DFT results

DFT-r2SCAN predicts that MgCd3Te4 (P-4m2) has an average electron effective mass of 0.12 m_0.